When decomposition of adsorbed SiH(CH3)3 to adsorbed SiH(CH3)2 and adsorbed CH3 on Ru(0001) with 5.9 preadsorbed Cl atoms per nm² (1.02 nm² cell) is calculated with RPBE//rev-vdW-DF2 (remark: the barrier may be too high, as the path starts above the reactants' lowest state; only an estimate, as no saddle converged; the reactant is unbound in this method, so this means little), the activation barrier from the adsorbed reactant is 1.28 eV.
When the reaction Cu(Me-amd)* → Cu* + Me-amd* on Al-terminated θ-CuAl2(001) precovered with 16.4 H per nm² (1.46 nm² cell, Me-amd: N,N'-dimethylacetamidinate) is calculated with r2SCAN+rVV10//rev-vdW-DF2 (remark: the same calculation in rev-vdW-DF2 missed its lab check on clean surfaces' barriers; the surface itself rearranges; the layer rearranges into a higher form than its reference, and a lower one may exist; an adsorbed state may be short-lived; it may split as it lands; the saddle has no imaginary mode on a rigid slab; the search may have missed a lower arrangement of the layer; may include a further rebuilding of the surface), the activation barrier from the adsorbed reactant is 0.13 eV.
When the surface reaction HCOOH_ads → COOH_ads + H_ads on Ir(211) with 1.8 × 10¹⁴ cm⁻² of preadsorbed CH2CHCH2 (1.09 nm² cell) is calculated with r2SCAN+rVV10//rev-vdW-DF2 (remark: the same calculation in rev-vdW-DF2 missed its lab check on clean surfaces' barriers), the activation barrier from the adsorbed reactant is 0.12 eV and the reverse activation barrier from the separately adsorbed products is 1.14 eV.
When CH3CO_ads → CH3C_ads + O_ads on aluminum-terminated NiAl(100) is calculated with RPBE//rev-vdW-DF2, the activation barrier from the adsorbed reactant is 0.35 eV.